DFT results

compound & symmetry & case & theory & remark & result \\
\hline
low quartz (silica) & - & N$_{O}$–B$_{Si}$, charge 0, spin 1, about C1 symmetry, nucleus: O with 1 B at 1.42 Å and 1 Si at 1.59 Å, 2.45 Å from the atom with the most spin & PBEsol on HSE06 geometries & the ground state is unsure; HSE06, which gave the structure, may spread the hole too far & isotropic hyperfine parameter a for ¹⁷O 0.14 MHz; b(¹⁷O) in A∥ = a + 2b -4.46 MHz; ¹⁷O NQCC -5.89 MHz; atomic spin population (Voronoi partitioning) 0.057 electrons \\
amorphous Si$_{3}$N$_{4}$ bearing 4.3 fluorine atoms and 4.3 NH groups per square nanometer & - & Mo(CO)6 adsorbed, supercell area 1.16 nm², p$_{gas}$ = 10 Pa & transition-state theory on rev-vdW-DF2//r2SCAN+rVV10 & not checked against measurements; one patch of a glass that a learned potential made; the slab has a lower form & common logarithm of the fraction of sites occupied by the intact molecule at equilibrium at 250 °C, disregarding reactions -9.0 \\
amorphous InGaZnO4 of low density (5.24 g/cm³) & - & O atom (bonded to 2 Ga and 1 Zn at 1.84 to 1.99 Å), defect-free, quenched sample 2 & HSE06 on r2SCAN geometries & such values missed their lab check; a learned potential made the glass & C_Q (e²qQ/h) of ¹⁷O 5.75 MHz \\
aluminum nitride & - & Fe$_{Al}$, charge state +1, 4 unpaired electrons, free-carrier scattering neglected, defect concentration 1 × 10²⁰ cm⁻³ & PBEsol (partly with r2SCAN force constants) + T-matrix and Boltzmann transport & the same calculation in r2SCAN missed its lab check on dopants that give free carriers; the defect's scattering is probably a little low; leaves out scattering by the defect's spin or reorientation; the force constants are rough; sensitive to a small gap between the defect's levels & average phonon-defect scattering rate at 2 THz due to force-constant changes only 2.1 ns⁻¹; average phonon-defect scattering rate at 3 THz due to force-constant changes only 12 ns⁻¹; average phonon-defect scattering rate at 4 THz due to force-constant changes only 43 ns⁻¹; average phonon-defect scattering rate at 6 THz due to force-constant changes only 110 ns⁻¹; average phonon-defect scattering rate at 8 THz due to force-constant changes only 70 ns⁻¹; average phonon-defect scattering rate at 12 THz due to force-constant changes only 87 ns⁻¹ \\
Σ3 asymmetric tilt GB in fcc Cu, (22$\bar{1}$) plane of one grain facing (001) of the other, tilt axis [1$\bar{1}$0] & - & - & DFT-PBEsol & the same calculation in r2SCAN missed its lab check & γ$_{GB}$ 0.661 J/m² \\
Ni(CO)$_{4}$ adsorbed on the hydroxylated (0001) surface of α-Al$_{2}$O$_{3}$, with 15.3 bridging OH groups per nm² & - & molecular adsorption, coverage 0.73 nm⁻² & ωB97M-V//r2SCAN+rVV10 & not checked against measurements & adsorbate binding energy E$_{b}$ (more negative = stronger binding) -0.54 eV \\
COOH* dissociation into CO* and OH* on the Al/Co-terminated CoAl(110) surface & - & - & optB88-vdW//rev-vdW-DF2 & not checked against measurements & energy of reaction with all species adsorbed separately -1.35 eV \\
wurtzite Al$_{0.83}$Sc$_{0.17}$N containing 12.5 at.% lutetium relative to total cations & - & zero stress, one Al$_{34}$Sc$_{8}$Lu$_{6}$N$_{48}$ SQS supercell, coherent switching path through the planar layered-hexagonal structure & HSE06 on r2SCAN+rVV10 geometries & - & calculated electronic band gap (at the transition state) 3.04 eV \\
(112) twin in C54-type TiSi$_{2}$ & - & axis convention a < b < c (shortest to longest) & DFT-r2SCAN & - & maximum interstitial hole radius (hole center to nearest nucleus) 2.14 Å \\
addition reaction MoO$_{2}$Cl$_{2}$ + NH$_{3}$ → Mo(NH$_{2}$O)(OH)Cl$_{2}$ in the gas phase & - & - & PBE0-D3(BJ)//ωB97X-D3(BJ) & not checked against measurements & H(products) − H(reactants) at 298 K 174.3 kJ/mol \\
Si (Fd-3m) with Ga on 3.12% of the Si sites (1.5×10²¹ cm⁻³) & - & periodic array of neutral dopants, at the undoped r2SCAN lattice, no spin-orbit coupling & HSE06 on r2SCAN geometries & not checked against measurements & zone-folding-corrected Fermi velocity ratio v$_{F}$(doped)/v$_{F}$(undoped band) 1.02; spectral weight of the band crossing E$_{F}$ after unfolding 80 %; proportion of the band's wavefunction weight on Ga sites at E = E$_{F}$ 10 %; projection of the pristine host band onto the atom the dopant replaces, at the Fermi surface 3.1 % \\
cubic rhodium metal & Fm$\bar{3}$m & F$_{i}$ diffusion & DFT-r2SCAN & not checked against measurements & activation barrier for 3D migration neglecting zero-point vibrational energy 1.03 eV; migration energy for three-dimensional diffusion including zero-point energy 0.97 eV \\